At the DFT (r2SCAN) level, Cu5SnGe [P4/mmm] shows a mean Bader charge (Cu) of 0.00 e, a mean Bader charge (Sn) of 0.15 e and a mean Bader charge (Ge) of -0.16 e.
At the DFT (r2SCAN) level, Sr2RhAuAl4 [Amm2] shows a mean Bader charge (Sr) of 1.35 e, a mean Bader charge (Rh) of -3.61 e, a mean Bader charge (Au) of -3.18 e and a mean Bader charge (Al) of 1.02 e.
According to r2SCAN+rVV10, CsSrLaBr6 [P-31c] has a mean Bader charge (Cs) of 0.87 e, a mean Bader charge (Sr) of 1.59 e, a mean Bader charge (La) of 2.02 e and a mean Bader charge (Br) of -0.75 e.
At the r2SCAN+rVV10 level, RbAgThS3 [Cmcm] shows a mean Bader charge (Rb) of 0.83 e, a mean Bader charge (Ag) of 0.25 e, a mean Bader charge (Th) of 2.34 e and a mean Bader charge (S) of -1.14 e.
At the r2SCAN+rVV10 level, C6H18I4N2Pb [P21/c] shows a mean Bader charge (N) of -1.12 e, a mean Bader charge (H) of 0.17 e, a mean Bader charge (Pb) of 1.02 e, a mean Bader charge (C) of 0.10 e and a mean Bader charge (I) of -0.62 e.
At the r2SCAN+U level, Cs2Fe(CO3)2 [C2/m] shows a mean Bader charge (Cs) of 0.87 e, a mean Bader charge (Fe) of 1.59 e, a mean Bader charge (C) of 2.33 e and a mean Bader charge (O) of -1.33 e.
At the DFT (r2SCAN) level, double perovskite LiLa2RuO6 shows a mean Bader charge (Li) of 0.90 e, a mean Bader charge (La) of 2.17 e, a mean Bader charge (Ru) of 2.06 e and a mean Bader charge (O) of -1.22 e.
According to r2SCAN+rVV10, C14H4Cl2N2O6 [P21/c] has a mean Bader charge (C) of 0.22 e, a mean Bader charge (H) of 0.14 e, a mean Bader charge (O) of -0.69 e, a mean Bader charge (N) of 0.42 e and a mean Bader charge (Cl) of -0.16 e.
At the DFT (r2SCAN) level, PdAuGa2 [P2_1/m] shows a mean Bader charge (Pd) of -0.43 e, a mean Bader charge (Au) of -0.63 e and a mean Bader charge (Ga) of 0.53 e.
At the DFT (r2SCAN) level, Fe2CoRuSb8 [P2/m] shows a mean Bader charge (Fe) of 0.06 e, a mean Bader charge (Co) of -0.11 e, a mean Bader charge (Ru) of -0.40 e and a mean Bader charge (Sb) of 0.05 e.
At the DFT (r2SCAN) level, La4Pd2Ga5 [P2/m] shows a mean Bader charge (La) of 1.36 e, a mean Bader charge (Pd) of -1.08 e and a mean Bader charge (Ga) of -0.66 e.
At the DFT (r2SCAN) level, LaVN3 [P1] shows a mean Bader charge (La) of 1.99 e, a mean Bader charge (V) of 1.85 e and a mean Bader charge (N) of -1.28 e.
According to DFT (r2SCAN), Ni2Ir [Immm] has a mean Bader charge (Ni) of 0.22 e and a mean Bader charge (Ir) of -0.43 e.
According to r2SCAN+rVV10, C12H14N4O4Zn [C2/c] has a mean Bader charge (Zn) of 1.39 e, a mean Bader charge (C) of 0.66 e, a mean Bader charge (O) of -1.26 e, a mean Bader charge (N) of -1.33 e and a mean Bader charge (H) of 0.08 e.
At the DFT (r2SCAN) level, TiMn2Co5 [I4/mmm] shows a mean Bader charge (Ti) of 1.36 e, a mean Bader charge (Mn) of 0.44 e and a mean Bader charge (Co) of -0.45 e.
According to r2SCAN+rVV10, Tl2PbThS4 [P2/m] has a mean Bader charge (Tl) of 0.61 e, a mean Bader charge (Pb) of 1.06 e, a mean Bader charge (Th) of 2.33 e and a mean Bader charge (S) of -1.15 e.